DFT results

| Compound | Space group | Theory | Asymmetry η of the gradient at K | Quadrupole coupling of ³⁹K [MHz] |
|---|---|---|---|---|
| KMoON | P6$_{3}$mc | r2SCAN+rVV10 | 0.00 | 12.07 |
| K2TiF6 | P-3m1 | r2SCAN+rVV10 | 0.00 | 0.37 |